DFT results

Q: What does ωB97M-V//ωB97X-D3(BJ) give for the gas-phase ion-pair formation e⁻ + TiMe3 → TiMe2⁺ + CH3⁻ + e⁻ (remark: not checked against measurements)?
A: The 0 K thermochemical threshold energy is 9.33 eV.

Task: estimate the r2SCAN meta-GGA result for an O atom (bonded to 1 In and 2 Ga; 2.85 Å from the defect) at interstitial H (charge -1; as H on metal; nearest metals Ga at 1.6 Å, Zn at 2.4 Å, Zn at 2.4 Å, Zn at 2.8 Å and In at 3.0 Å) in low-density amorphous structure of InGaZnO4 at 5.24 grams per cubic centimetre (remark: not checked against measurements; a learned potential made the glass; usually not the lowest form at this charge; without the cell's charged background, about 0.2 eV higher per unit of positive charge; with the core hole its sign may differ).
Answer: initial-state O 1s core-level shift (CLS) from the mean O binding energy in the defect-free film -0.21 eV and change in the atom's initial-state O 1s binding energy on introducing the defect -0.16 eV

Q: What does scalar-relativistic Hartree-Fock give for a pair of neutral He and O atoms in vacuum (spin-polarized (unrestricted), lowest state found) (remark: unlike r2SCAN's)?
A: The number of excess majority-spin electrons at a distance of 1.2 Å is 2.

Task: estimate the ωB97M-V//ωB97X-D3(BJ) result for the reaction PdOF(g) + e⁻ → PdO⁻(g) + F(g) (remark: not checked against measurements).
Answer: 0 K thermochemical threshold energy 2.20 eV

Q: What does DFT-LDA give for perovskite SrHfO3 with 2 Ga for Hf and 1 O vacancy in 8 formula units (lowest arrangement found, stress-free, space group Amm2, pseudocubic axes a ≤ b ≤ c, single domain at 0 K and fixed strain) (remark: not checked against measurements; its symmetry isn't settled)?
A: The b-axis large-signal dielectric constant κ for a ±1 MV/cm field swing is 29.0, the change in b-axis polarization from 0 to 1 MV/cm, for the stiffer sign of the field is 2.48 μC/cm2, the b-axis energy storage density (ESD) at 1 MV/cm in the stiffer sense is 1.23 J/cm³, the induced polarization along b at 1 MV/cm for the field polarity with the larger response is 2.49 μC/cm2 and the energy stored per unit volume in a 1 MV/cm field along the softer of the ±b directions is 1.23 J/cm³.

Q: What does RPBE//r²SCAN+rVV10 give for the reaction Al(OCH3)* + F* + Si(CH3)3(OCH3)(g) → Al(OCH3)2* + SiF(CH3)3(g) at a top Al atom (originally bonded to 3 O and 3 F) on fluorinated α-Al2O3(0001), with 15.3 F per nm² (1.37 nm² cell) (remark: not checked against measurements; a state may be metastable)?
A: The ΔE of ligand uptake is 0.11 eV.

Task: estimate the RPBE on r²SCAN geometries result for Al on Ta's site in Ta in Im-3m (remark: not checked against measurements).
Answer: solution energy of Al relative to bulk Al -0.31 eV

Q: What does ωB97X-D3(BJ) give for gaseous PtOF2⁺ (doublet, cation of: difluorooxoplatinum)?
A: The harmonic frequency 1 of 6 (lowest to highest) is 153 cm-1, the harmonic frequency 2 of 6 (lowest to highest) is 196 cm-1, the harmonic frequency 3 of 6 (lowest to highest) is 203 cm-1, the harmonic frequency 4 of 6 (lowest to highest) is 745 cm-1, the harmonic frequency 5 of 6 (lowest to highest) is 754 cm-1 and the harmonic frequency 6 of 6 (lowest to highest) is 1004 cm-1.

Q: What does B2GP-PLYP-D3(BJ)//ωB97X-D3(BJ) give for the gas-phase dissociative electron attachment e⁻ + SiEt(OMe)3 → SiEt(OMe)2 + OCH3⁻ (remark: not checked against measurements)?
A: The 0 K thermochemical threshold energy is 3.73 eV.

Task: estimate the r²SCAN+rVV10 result for one H2 molecule in hydrogen-free silicon oxycarbide glass with 9 atomic percent carbon (simulated as Si42C10O64) (at rest in the deepest energy well of a single cell, centered 3.05 Å from the closest atom of the undisturbed matrix, with a closest contact of 2.75 Å between H and O) (remark: the glass is a bond-switching model).
Answer: highest harmonic frequency from the guest-only partial Hessian 4350 cm-1, guest harm. vib. freq. (2nd highest, glass fixed) 230 cm-1, 3rd highest harmonic frequency of the guest (host atoms fixed) 200 cm-1, harmonic vibrational frequency of the guest's 4th highest mode with the glass atoms frozen 170 cm-1 and harmonic vibrational frequency of the guest's 5th highest mode with the glass atoms frozen 140 cm-1

Task: estimate the HSE06 (relaxed in HSE06) result for an interstitial O2 molecule in amorphous In-Ga-Zn oxide (In:Ga:Zn = 2:1:3) (at a site beside a void where it rests at charge 0 as a triplet O2 molecule, with O bonded to Zn at 2.29 Å, and O bonded to In at 2.55 Å, Fermi level at the conduction band minimum, against O2 gas) (remark: a learned potential made the glass; not checked against measurements, and a related check on crystals missed; without dispersion; one site in one model; includes a lasting rearrangement of the glass).
Answer: defect formation energy E^f[X^q] for q = -2 0.31 eV

Task: estimate the HSE06 hybrid DFT result for an O vacancy holding two H in amorphous In-Ga-Zn oxide (In:Ga:Zn = 4:1:1) (Fermi level at the conduction band minimum (CBM), statistics over 7 possible electron trap sites) (remark: a learned potential made the glass; not checked against measurements).
Answer: site fraction with stable q = +2 100 %

Task: estimate the rev-vdW-DF2 result for CH adlayer on Si-terminated Mo5Si3(110) (supercell area of 1.01 nm²) (remark: not checked against measurements).
Answer: E_form per adsorbate (mean, 1.0 nm⁻², reference states CH4(g), H2(g)) 0.95 eV, E_form per adsorbate (mean, 4.0 nm⁻², reference states CH4(g), H2(g)) 0.99 eV, E_form per adsorbate (mean, 6.0 nm⁻², reference states CH4(g), H2(g)) 1.02 eV and E_form per adsorbate (mean, 8.0 nm⁻², reference states CH4(g), H2(g)) 1.19 eV

Task: estimate the DFT-LDA result for anatase TiO2 with 1 Y for Ti and 1 interstitial Li in 8 formula units (lowest arrangement found, stress-free, space group Cm, the ideal anatase cell's axes a ≤ b) (remark: not checked against measurements; functionals give different space groups; includes local shifts around the defects).
Answer: mean polar off-centring of titanium along the a axis 0.022 Å, mean polar displacement Δ_Ti along b 0.000 Å and average c-axis polar displacement of titanium atoms 0.067 Å

Q: What does HSE06 hybrid DFT give for O_i-O_i in alpha-quartz SiO2 (charge 0, spin 1, about C1 symmetry, nucleus: O with 2 Si at 1.60 to 1.61 Å, 2.47 Å from the atom with the most spin)?
A: The ¹⁷O A-tensor eigenvalue of smallest magnitude is 1.64 MHz, the principal component of A(¹⁷O) with the second-largest magnitude is 2.30 MHz, the largest-magnitude principal value of the ¹⁷O hyperfine tensor is 3.10 MHz and the core contribution to the ¹⁷O Fermi contact term is 0.01 MHz.

Task: estimate the B3LYP-D4/C-PCM result for the third intermediate in the aqueous cleavage of the Ge-O bond of GeCl2(OH)-OGeH3 (a cluster model of GeO2) by acid hydrolysis with H3O⁺ (3 further explicit waters, etchant at 1 mol/L, associative path; at this point: adduct).
Answer: Ge–O distance to the leaving group 1.973 Å